We ran r²SCAN+rVV10//rev-vdW-DF2 on CH2OH adsorbed on Al/Ru-terminated RuAl(110) (remark: the same calculation in rev-vdW-DF2 missed its lab check; the slab's lower magnetic state isn't used) and found that its ΔE_form with CH4, H2O and H2 gases as the energy reference is 0.88 eV.

We ran PBEsol + Landauer transport on ruthenium incorporated on nickel sites at the Σ9 symmetric tilt GB (plane (221), rotation axis [1-10]) in CsCl-type NiAl (boundary loaded with 1.35 solute atoms per nm²) (remark: the same calculation in r2SCAN missed its lab check on pure metals' clean boundaries; a lower structure may exist; the solute hardly binds there; the solute's site lies off the boundary plane; may not be converged) and found that its added area-specific resistance vs. the undoped boundary is -0.010 fΩ m², its area-specific resistance is 1.05 fΩ m², its mean electron reflection probability is 52.7 % and its area-normalised Landauer conductance, G/A is 0.5034 ×10¹⁵ S/m².

We ran PBEsol ΔSCF on r²SCAN+rVV10 geometries on an N atom (in C4H10N; bonded to 2 C, and to 2 Mo of the surface) of reacted Hf(NEt2)4 (split into C12H30HfN3 (on O) and C4H10N (on Mo)) on Mo(110), with half a layer of O in threefold hollows (2×1) (coverage 0.55 per nm²) (remark: its lab check passed, but had no case like this; other products may be lower) and found that its EB(N 1s) (EF = 0, calibrated to one experimental line) is 398.26 eV.

We ran HSE06 ΔSCF on r²SCAN geometries on an In atom (neighbours O at 2.02, 2.16, 2.18, 2.20, 2.26 and 2.51 Å; nearest metal Ga at 3.11 Å) in a-InGaO (In:Ga = 1:2) (defect-free, melt-quenched sample 5) (remark: not checked against measurements; a learned potential made the glass) and found that its In 3d core-level shift (CLS) from the mean In binding energy in the pristine film is 0.04 eV.

When the cleavage of the Si–O bond in the cluster model Si(NH2)(OH)2–OSiH3 of silicon oxynitride by HF with HCl in water (3 extra explicit H2O, [preassociated etchant] = 1 M, associative alternative to the lowest-energy path found) is calculated with ωB97M-V/C-PCM//B3LYP-D4 (remark: this method missed its lab check; rough, as a constrained structure stands in for a saddle), the Δ‡G at 25 °C (greatest increase from the reactants or any preceding local minimum) is 39.2 kJ mol⁻¹.

When a shorted capacitor of polar (Pca21) Hf0.5Zr0.5O2 (001) between O-ended RuO2(100) electrodes (8 cation planes thick, ordered alloy, rutile RuO2 strained to fit the film, abrupt single-domain model, polarization counted from cubic fluorite, with 1/2 O removed and 1/2 N added for each outermost cation at its top interface, polarized away from the top interface) is calculated with RPBE on r²SCAN+rVV10 geometries (remark: not checked against measurements; an electrode reconstructed; sensitive to spin), the out-of-plane electric field in the film (negative when opposite to the polarization) is -5.0 MV/cm.

We ran B2GP-PLYP-D3(BJ)//ωB97X-D3(BJ) on the gas-phase dissociation BCpMe2 → BMe2 + Cp (remark: not checked against measurements) and found that its bond dissociation energy at 0 K is 3.65 eV.

We ran DD-r²SCAN on a H–Cl defect pair (H(i)–Cl(C)) in 4H-SiC (h configuration on the C sublattice, M(q = +1) = 1 μ_B, M(q = 0) = 0 μ_B, with the q = +1 state metastable) (remark: such values missed their lab check) and found that its Franck–Condon energy EFC in final charge state +1, from the ground-state geometry of initial charge state 0 is 0.52 eV, its Huang–Rhys factor on the q = +1 potential energy surface, starting from the q = 0 structure is 8.1, its effective phonon energy ħΩ in charge state +1, along the +1/0 configuration coordinate is 59 meV, its Franck–Condon energy EFC in final charge state 0, from the ground-state geometry of initial charge state +1 is 0.37 eV, its Huang–Rhys factor on the q = 0 potential energy surface, starting from the q = +1 structure is 5.5 and its effective phonon energy ħΩ in charge state 0, along the +1/0 configuration coordinate is 58 meV.

When the pre-reaction complex of the gas-phase ligand exchange NbHF4 + AlH3 → NbH2F3 + AlH2F (total electron spin 0) is calculated with ωB97M-V//ωB97X-D3(BJ) (remark: not checked against measurements), the ΔH(298 K) relative to separated reactants is -92.1 kJ mol⁻¹.

When rocksalt-structured Zn0.67Mg0.33O with substitutional Ga (4.17% of cation sites) and charge-compensating cation vacancies (2.08% of cation sites) (no applied stress, one SQS realization with cell contents Zn29Mg16Ga2O48) is calculated with r²SCAN+rVV10 (remark: not checked against measurements), the lattice parameter a is 4.231 angstrom.

We ran DFT-r2SCAN on Re-for-W substitution in amorphous W2C (averaged over sites) (remark: not checked against measurements; a learned potential made the glass) and found that its substitutional defect formation energy (bulk Re and bulk W reservoirs) is 0.24 eV.

When a Ti–C defect pair (Ti(Si)–C(Si)) in β-Si3N4 (most favourable atomic arrangement for each defect charge) is calculated with DFT-HSE06 (remark: the supercell may bias an open shell's anisotropy; its two charges lie on unlike sites or axes; not checked against measurements), the ε(0/-1) − E_VBM at ΔV/V = -1.5% (hydrostatic) is 3.540 eV, the ε(0/-1) − E_VBM at ΔV/V = +1.5% (hydrostatic) is 3.189 eV, the Fermi level above EV at which the stable charge state changes between 0 and -1, with +2% biaxial strain in the (001) plane is 2.688 eV, the (0/-1) charge transition level above the VBM at -1% strain under uniaxial stress along [100], most favorable defect orientation is 3.406 eV and the (0/-1) charge transition level above the VBM at +1% strain under uniaxial stress along [100], most favorable defect orientation is 3.220 eV.